DFT results

In2YN3 (No. 71), (001) face, slab thickness = 19.9 Å; DFT-PBEsol; work function φ 4.93 eV
SnPbSb2 (No. 187), (11-20) face, slab thickness = 7.7 Å; DFT (LDA); work function φ 4.55 eV
rock-salt gadolinium monosulfide, (110) face, slab thickness = 7.8 Å; DFT-PBEsol (remark: not the ground state); work function φ 2.77 eV
titanium monosilicide, film with its surfaces parallel to the (100) planes, with a thickness of about 10 Å; DFT-PBE; work function φ 2.81 eV
Ni2PtSi6 (No. 164), (11-20) face, slab thickness = 5.9 Å; DFT-PBEsol; work function φ 4.88 eV
Cd3Pd, film with its surfaces parallel to the (111) planes, with a thickness of about 7 Å; WC; work function φ 4.41 eV
ZrTiCN (No. 123), (110) face, slab thickness = 6.7 Å; DFT-r2SCAN; work function φ 2.94 eV
TiGeSi (No. 22), (110) face, slab thickness = 8.5 Å; DFT (LDA); work function φ 4.12 eV
AuCuSn2 (P312), (11-20) surface, 11.0 Å film; DFT (LDA); work function φ 4.55 eV
Mg3Zn2O5, (100) film, about 13 Å thick ({211} on the underlying cubic axes); DFT-r2SCAN (remark: doubtful); work function φ 5.06 eV
CuAl2 (No. 164), (10-10) face, slab thickness = 9.8 Å; DFT-r2SCAN; work function φ 4.02 eV
Co2NiSi6 (Immm), (100) surface, 5.7 Å film; DFT (LDA); work function φ 5.06 eV
gold, film with its surfaces parallel to the (111) planes, approx. thickness 12 Å, Pt instead of the outermost Au; AM05; work function φ 5.82 eV
Ti2GeSi3 (No. 5), (100) face, slab thickness = 6.3 Å; DFT-PBEsol; work function φ 4.28 eV
Ru2TiTa (No. 123), (110) face, slab thickness = 8.8 Å; DFT-PBE; work function φ 4.56 eV
NiZr2 (No. 140), (101) face, slab thickness = 8.0 Å; DFT-PBEsol; work function φ 3.59 eV
CdPtHf4, film with its surfaces parallel to the (100) planes, ~12 Å thick ({001} of the parent tetragonal lattice), outermost Hf replaced by Ta; DFT-PBE; work function φ 3.97 eV
palladium, film with its surfaces parallel to the (001) planes, approx. thickness 14 Å, Pt instead of the outermost Pd; DFT-PBE; work function φ 5.69 eV
rock-salt YN (Fm-3m), (110) surface, 5.1 Å film; DFT (LDA); work function φ 3.18 eV
WGeSi (No. 107), (110) face, slab thickness = 4.6 Å; DFT-PBEsol; work function φ 4.59 eV
carbon, two-dimensional structure; DFT-r2SCAN; work function φ 4.26 eV
Cd3MgO4 (No. 38), (010) face, slab thickness = 4.3 Å; r²SCAN+D3(BJ); work function φ 5.42 eV
rhenium (No. 194), (0001) face, slab thickness = 6.7 Å; WC; work function φ 5.13 eV [lab value: Re (hcp, P63/mmc): work function = 5.5 eV ((0001) face, highest reported value)]
rock-salt titanium mononitride (No. 225), (001) face, slab thickness = 14.6 Å; DFT-PBE; work function φ 2.74 eV [lab value: TiN (Fm-3m): work function = 3.74 eV (approximate value)]